Simulation summary

[r²SCAN+rVV10] wurtzite Al0.67Sc0.33N with Be on 6.25% of the cation sites and compensating vacancies on 2.08% of the N sites, stress-free, one quasi-random Al29Sc16Be3N47 cell, single domain (remark: not checked against measurements): elastic modulus C11 = 276 GPa, elastic modulus C12 = 128 GPa, elastic modulus C13 = 116 GPa, elastic modulus C33 = 196 GPa, elastic modulus C44 = 89 GPa
[r²SCAN] polar o-Hf0.5Zr0.5O2 with 3.12% of the cations replaced by Sr and 1.56% of the O sites left vacant as compensation, (111)-oriented film, ε = +2% (biaxial), one Zr16Hf15SrO63 special quasirandom structure, monodomain, x1 along the long cell axis, x3 along P referenced to fluorite (remark: not checked against measurements): elastic modulus C11 = 262 GPa, elastic modulus C22 = 359 GPa, elastic modulus C33 = 361 GPa, elastic modulus C23 = 109 GPa, elastic modulus C13 = 69 GPa, elastic modulus C12 = 95 GPa
[r²SCAN] polar orthorhombic (Pca21) ZrO2 with Tm on 18.8% of the cation sites and compensating vacancies on 4.69% of the O sites, stress-free, one quasi-random Zr26Tm6O61 cell, single domain, axis 1 the long one and 3 along the polarization as counted from fluorite (remark: not checked against measurements; the polar phase is strongly distorted): elastic modulus C11 = 303 GPa, elastic modulus C22 = 385 GPa, elastic modulus C33 = 365 GPa, elastic modulus C23 = 127 GPa, elastic modulus C13 = 82 GPa, elastic modulus C12 = 121 GPa
[LDA] wurtzite AlN with Lu on 8.33% of the cation sites, (0001) film at +2% biaxial strain, one quasi-random Al44Lu4N48 cell, single domain (remark: not checked against measurements): elastic modulus C11 = 331 GPa, elastic modulus C12 = 122 GPa, elastic modulus C13 = 118 GPa, elastic modulus C33 = 264 GPa, elastic modulus C44 = 117 GPa
[LDA] wurtzite GaN with Gd on 8.33% of the cation sites, (0001) film at 0% biaxial strain, one quasi-random Ga44Gd4N48 cell, single domain (remark: not checked against measurements): elastic modulus C11 = 321 GPa, elastic modulus C12 = 137 GPa, elastic modulus C13 = 112 GPa, elastic modulus C33 = 338 GPa, elastic modulus C44 = 84 GPa
[r²SCAN+rVV10] orthorhombic Pca2_1 HfO2 with La and Ce on 12.5% and 6.25% of the cation sites and compensating V_O on 3.12% of the O sites, at zero stress, single quasirandom Hf26La4Ce2O62 supercell without domain walls, tensor axes: 1 long axis, 3 along P (P = 0 in fluorite) (remark: not checked against measurements; the polar phase is strongly distorted): elastic modulus C11 = 339 GPa, elastic modulus C22 = 379 GPa, elastic modulus C33 = 374 GPa, elastic modulus C23 = 139 GPa, elastic modulus C13 = 115 GPa, elastic modulus C12 = 133 GPa
[GGA-PBEsol] wurtzite AlN with Dy on 16.7% of the cation sites, stress-free, one quasi-random Al40Dy8N48 cell, single domain (remark: not checked against measurements): elastic modulus C11 = 299 GPa, elastic modulus C12 = 134 GPa, elastic modulus C13 = 117 GPa, elastic modulus C33 = 271 GPa, elastic modulus C44 = 88 GPa
[r²SCAN+rVV10] orthorhombic Pca2_1 Hf0.5Zr0.5O2 with Al and Sc on 6.25% and 6.25% of the cation sites and compensating V_O on 3.12% of the O sites, at zero stress, single quasirandom Hf14Zr14Al2Sc2O62 supercell without domain walls, tensor axes: 1 long axis, 3 along P (P = 0 in fluorite) (remark: not checked against measurements; a more distorted form of the stress-free polar phase is lower): elastic modulus C11 = 329 GPa, elastic modulus C22 = 382 GPa, elastic modulus C33 = 368 GPa, elastic modulus C23 = 123 GPa, elastic modulus C13 = 94 GPa, elastic modulus C12 = 132 GPa
[r²SCAN+rVV10] silicon-doped wurtzite Al0.67Sc0.33N (18.8% of the cation sites) with 6.25% compensating cation vacancies, zero stress, one Al20Sc16Si9N48 special quasirandom structure (SQS), single-domain (remark: not checked against measurements): elastic modulus C11 = 291 GPa, elastic modulus C12 = 145 GPa, elastic modulus C13 = 119 GPa, elastic modulus C33 = 195 GPa, elastic modulus C44 = 102 GPa
[r²SCAN] polar o-HfO2 with 6.25% of the cations replaced by Y and 1.56% of the O sites left vacant as compensation, (001)-oriented film, ε = 0% (biaxial), one Hf30Y2O63 special quasirandom structure, monodomain, x1 along the long cell axis, x3 along P referenced to fluorite (remark: not checked against measurements): elastic modulus C11 = 366 GPa, elastic modulus C22 = 396 GPa, elastic modulus C33 = 395 GPa, elastic modulus C23 = 129 GPa, elastic modulus C13 = 110 GPa, elastic modulus C12 = 143 GPa
[r²SCAN] wurtzite AlN with Zn on 16.7% of the cation sites and Ti on 16.7% of the cation sites, (0001) film at -2% biaxial strain, one quasi-random Al32Zn8Ti8N48 cell, single domain (remark: not checked against measurements): elastic modulus C11 = 366 GPa, elastic modulus C12 = 163 GPa, elastic modulus C13 = 125 GPa, elastic modulus C33 = 353 GPa, elastic modulus C44 = 88 GPa
[HSE] wurtzite GaN co-doped with Sr (8.33% of cation sites) and Ge (8.33% of cation sites), zero stress, one Ga40Sr4Ge4N48 special quasirandom structure (SQS), single-domain (remark: not checked against measurements): elastic modulus C11 = 306 GPa, elastic modulus C12 = 120 GPa, elastic modulus C13 = 99 GPa, elastic modulus C33 = 326 GPa, elastic modulus C44 = 83 GPa